Formula; Space group; Case; Functional; Remark; Energy of substitution [eV]
tetragonal HfZrNi2Ge4; No. 99; Y substitutional on Zr, sublattice concentration 1/4; r²SCAN+rVV10+SOC; -; 0.1
hexagonal HfTa2AlC2; No. 194; B substitutional on C, sublattice concentration 1/16; r²SCAN+SOC; doubtful: it includes the strain energy of another functional's geometry; 0.7
B20 PtAl; -; Fe substitutional on Pt, sublattice concentration 1/16; PBEsol; -; 2.0
Cs2RbGaF6; Fm-3m; Cl substituting for F, 1 in 18; SevenNet-l3i5+D3(BJ) (machine-learned potential); -; 2.2
Ni6InSn; P-6m2; Au substituting for Ni (site 2 of 2), 1 in 18; r2SCAN; -; 0.3
Sr3Ga3Ge2TaO14; P321; In substituting for Ge, 1 in 4; AM05; doubtful: it includes the strain energy of another functional's geometry; 3.8
monoclinic Ti2Pt2Se7Te; No. 6; Mo substitutional on Pt (next to 5 Se and 1 Te), sublattice concentration 1/4; PET-OMat-S (machine-learned potential); doubtful: it includes the strain energy of another functional's geometry; 0.6
pyrochlore Sc2Mn2O7; -; Ti substitutional on Sc, sublattice concentration 1/8; r²SCAN+rVV10; doubtful: the cell isn't fully relaxed; 2.1
rhombohedral ScBiRu2O6; No. 146; Al substitutional on Sc, sublattice concentration 1/4; PBEsol; -; 2.2
zinc-blende ZnS; No. 216; Mg substitutional on Zn, sublattice concentration 1/16; r2SCAN; -; -1.2
2H-NbSe2; No. 194; Cr substitutional on Nb, sublattice concentration 1/8; rVV10; -; 1.2
tetragonal CdHgSeTe; No. 115; As substitutional on Te (next to 4 Hg), sublattice concentration 1/8; HSE06; -; 1.4
hexagonal Cu6InGa; No. 187; Pd substitutional on Cu (site 1 of 2), sublattice concentration 1/36; HSE06; doubtful: it includes the strain energy of another functional's geometry; -1.1
tetragonal BeCdSn2As4; No. 82; Si substitutional on Sn (site 2 of 2), sublattice concentration 1/8; rSCAN; doubtful: it includes the strain energy of another functional's geometry; 0.0
monoclinic ZrNbB2; No. 5; N substitutional on B (9-fold site), sublattice concentration 1/14; HSE06; -; 1.4
tetragonal TaZn3; No. 123; Ga substitutional on Zn (next to 4 Ta and 8 Zn), sublattice concentration 1/24; LDA; doubtful: it includes the strain energy of another functional's geometry; 0.3
Ti2GaC MAX phase; No. 194; Ge substitutional on C, sublattice concentration 1/8; PBEsol; -; 3.9
Y5ZrN6; C2/m; O substituting for N (site 1 of 2), 1 in 18; optPBE-vdW; -; -2.7
Hf2Pt9Zn; P4/mmm; Au substituting for Pt (site 2 of 4), 1 in 18; PBEsol; -; 0.7
monoclinic K3NaCu2P2; No. 6; Rb substitutional on K (site 2 of 3), sublattice concentration 1/12; AM05; doubtful: it includes the strain energy of another functional's geometry; 0.2
tetragonal K3SeO4F; No. 140; H substitutional on F, sublattice concentration 1/4; r2SCAN; -; 5.3
tetragonal CdHgSe2; No. 122; Br substitutional on Se, sublattice concentration 1/16; HSE06; -; 0.3
MgHf5Ir6; C2/m; Pt substituting for Ir (next to 6 Hf, 4 Ir and 2 Mg), 1 in 12; r²SCAN+rVV10; -; 0.0
In6AlPSb6; P1; Pb substituting for In (site 3 of 3), 1 in 12; HSE06; doubtful: it includes the strain energy of another functional's geometry; 1.3
orthorhombic LaBiTe; No. 62; Sr substitutional on La, sublattice concentration 1/8; PBEsol; -; 0.7
rock-salt InAs; No. 225; Mo substitutional on In, sublattice concentration 1/16; HSE06; doubtful; 0.5
orthorhombic CuGeO3; No. 51; Ni substitutional on Ge, sublattice concentration 1/6; HSE06; "not the ground state; doubtful: it includes the strain energy of another functional's geometry"; 4.4
tetragonal BaSe2S; No. 113; Rb substitutional on Ba, sublattice concentration 1/8; LDA; doubtful: it includes the strain energy of another functional's geometry; 2.9
NaInSeTe; Cc; Bi substituting for Te, 1 in 8; r2SCAN; doubtful: it includes the strain energy of another functional's geometry; 1.8
orthorhombic NbRh; No. 51; Pt substitutional on Rh (site 2 of 2), sublattice concentration 1/12; HSE06; doubtful: it includes the strain energy of another functional's geometry; -0.6
TaAs; I41md; W substituting for As, 1 in 18; r²SCAN+rVV10+SOC; doubtful: it includes the strain energy of another functional's geometry; 4.6
rhombohedral Hf6InN; No. 148; As substitutional on N, sublattice concentration 1/4; SOGGA11; -; 3.0